Formula, Space group, System, Method, Remark, Result
wurtzite aluminium nitride, P63mc, "W replacing Al (WAl), charge +1, spin 1, about C3v symmetry, nucleus: N with 3 Al at 1.91 Å and 1 W at 2.09 Å, 2.09 Å from the atom with the most spin", DD-PBE0 on HSE06 geometries, -, ¹⁴N isotropic hyperfine coupling constant -2.59 MHz; dipolar hyperfine coupling T of ¹⁴N (A∥ = A_iso + 2T) -1.24 MHz; ¹⁴N nuclear quadrupole coupling constant 0.90 MHz; Voronoi spin population of the atom 0.093 electrons
BN, F-43m, "boron-site copper, charge 0, spin 1, about C2v symmetry, nucleus: N with 3 B at 1.53 to 1.54 Å and 1 Cu at 1.82 Å, 1.82 Å from the atom with the most spin, mean of 2 alike", r²SCAN on HSE06 geometries, in a test radical the isotropic part was over 25% off the all-electron value, ¹⁴N isotropic hyperfine coupling constant 13.5 MHz; dipolar hyperfine coupling T of ¹⁴N (A∥ = A_iso + 2T) 8.66 MHz
beta-Si3N4, P63/m, "Bi on Si's site, charge -2, spin 1/2, about Cs symmetry, nucleus: N with 2 Si at 1.67 Å and 1 Bi at 2.17 Å, 2.17 Å from the atom with the most spin", HSE, -, ¹⁴N isotropic hyperfine coupling constant -1.30 MHz; dipolar hyperfine coupling T of ¹⁴N (A∥ = A_iso + 2T) 1.19 MHz; ¹⁴N nuclear quadrupole coupling constant -1.51 MHz; asymmetry parameter η 0.00; Voronoi spin population of the atom 0.015 electrons
hexagonal La2O3, P-3m1, "N on O's site next to N on O's site, charge +3, spin 1/2, on the O site with 4 La at a mean 2.39 Å and the O site with 4 La at a mean 2.39 Å, about Ci symmetry, nucleus: N with 1 N at 1.18 Å and 4 La at 2.58 to 2.99 Å, part of the defect and with the most spin, mean of 2 alike", r²SCAN on HSE06 geometries, in a test radical the isotropic part was over 25% off the all-electron value, ¹⁴N isotropic hyperfine coupling constant 13.7 MHz; dipolar hyperfine coupling T of ¹⁴N (A∥ = A_iso + 2T) 22.1 MHz
wurtzite gallium mononitride, P63mc, "F replacing N next to Li replacing Ga (FN–LiGa), charge +1, spin 1/2, about Cs symmetry, nucleus: N with 4 Ga at 1.94 to 1.95 Å, 3.0 Å from the atom with the most spin", r²SCAN on HSE06 geometries, in a test radical the isotropic part was over 25% off the all-electron value, ¹⁴N isotropic hyperfine coupling constant 4.17 MHz; dipolar hyperfine coupling T of ¹⁴N (A∥ = A_iso + 2T) 3.08 MHz
sinoite (disilicon dinitride oxide), -, "Co replacing Si (CoSi), charge 0, spin 5/2, about C1 symmetry, nucleus: N with 2 Si at 1.70 to 1.71 Å and 1 Co at 1.83 Å, 1.83 Å from the atom with the most spin", HSE, -, ¹⁴N isotropic hyperfine coupling constant 9.29 MHz; dipolar hyperfine coupling T of ¹⁴N (A∥ = A_iso + 2T) -1.86 MHz; ¹⁴N nuclear quadrupole coupling constant -0.70 MHz; asymmetry parameter η 0.33; Voronoi spin population of the atom 0.370 electrons; PAW-sphere s spin population of the atom 0.020 electrons
α-quartz silicon(IV) oxide, -, "N replacing O next to the Li interstitial (N_O–Li_i), charge -1, spin 1/2, about C1 symmetry, nucleus: N with 2 Si at 1.62 to 1.63 Å and 1 Li at 1.89 Å, part of the defect, 4.43 Å from the atom with the most spin", DD-PBE0 on HSE06 geometries, this charge is never the stable one, ¹⁴N isotropic hyperfine coupling constant 0.70 MHz; dipolar hyperfine coupling T of ¹⁴N (A∥ = A_iso + 2T) 0.09 MHz; ¹⁴N nuclear quadrupole coupling constant 1.31 MHz; Voronoi spin population of the atom 0.001 electrons
hafnium zirconate (HfZrO4), Pc, "N replacing O next to N replacing O (NO–NO), polar orthorhombic phase, Hf and Zr in alternate (001) planes, charge +1, spin 1/2, on the O site with 1 Hf and 2 Zr at a mean 2.11 Å and the O site with 1 Hf and 2 Zr at a mean 2.11 Å, about C1 symmetry, nucleus: N with 1 N at 1.36 Å, 2 Zr at 2.19 to 2.20 Å and 2 Hf at 2.34 to 2.90 Å, part of the defect, 1.36 Å from the atom with the most spin", r²SCAN on HSE06 geometries, in a test radical the isotropic part was over 25% off the all-electron value, ¹⁴N isotropic hyperfine coupling constant 13.0 MHz; dipolar hyperfine coupling T of ¹⁴N (A∥ = A_iso + 2T) 14.8 MHz